| Compound | Symmetry | System | Theory | Result |
|---|---|---|---|---|
| TiPd5Hg2 | P4/mmm, no. 123 | - | r2SCAN meta-GGA | density ρ 12.66 g/cm3; energy relative to the most stable decomposition products 53 meV per atom; atomisation energy per atom 3.65 eV atom⁻¹; DOS at EF 0.21 per eV per atom |
| GeIrS | P21/c, no. 14 | - | r²SCAN+rVV10 | density ρ 10.00 g/cm3; energy relative to the most stable decomposition products 17 meV per atom; atomisation energy per atom 5.45 eV atom⁻¹ |
| LiNbTcN3 | Pnma, no. 62 | no spin | r2SCAN meta-GGA | density ρ 6.78 g/cm3; atomisation energy per atom 5.56 eV atom⁻¹; DOS at EF 0.137 per eV per atom |
| Hf3Te4 | P63/m, no. 176 | - | r²SCAN+rVV10 | density ρ 8.63 g/cm3; energy relative to the most stable decomposition products 15 meV per atom; atomisation energy per atom 5.17 eV atom⁻¹; DOS at EF 0.33 per eV per atom |
| CaMnSiS4 | I222 | - | r2SCAN meta-GGA | density ρ 2.67 g/cm3; energy relative to the most stable decomposition products 58 meV per atom; atomisation energy per atom 4.43 eV atom⁻¹ |
| MgGa2Se2Br2 | R-3m, no. 166 | - | r²SCAN+rVV10 | density ρ 4.49 g/cm3; energy relative to the most stable decomposition products 5 meV per atom; atomisation energy per atom 3.44 eV atom⁻¹ |
| SrNi2Sb4 | I4/mmm, no. 139 | - | r2SCAN meta-GGA | density ρ 6.09 g/cm3; energy relative to the most stable decomposition products 238 meV per atom; atomisation energy per atom 3.30 eV atom⁻¹; DOS at EF 0.48 per eV per atom |
| TiMoRe2 | R3m, no. 160 | - | r2SCAN meta-GGA | density ρ 14.25 g/cm3; atomisation energy per atom 6.66 eV atom⁻¹; DOS at EF 0.428 per eV per atom |
| ScPt2Al | P63/mmc, no. 194 | - | r2SCAN meta-GGA | density ρ 11.32 g/cm3; energy relative to the most stable decomposition products 15 meV per atom; atomisation energy per atom 5.98 eV atom⁻¹; DOS at EF 0.64 per eV per atom |
| BaPbTiNbO6 | F-43m | - | r2SCAN meta-GGA | density ρ 7.41 g/cm3; atomisation energy per atom 6.11 eV atom⁻¹; DOS at EF 0.24 per eV per atom |
| Cs2TiSnW2O8(AsO4)2 | P3, no. 143 | - | r2SCAN meta-GGA | density ρ 4.61 g/cm3; energy relative to the most stable decomposition products 41 meV per atom; atomisation energy per atom 5.30 eV atom⁻¹ |
| Mg3B5C | Amm2, no. 38 | - | r2SCAN meta-GGA | density ρ 2.82 g/cm3; energy relative to the most stable decomposition products 26 meV per atom; atomisation energy per atom 5.01 eV atom⁻¹; DOS at EF 0.14 per eV per atom |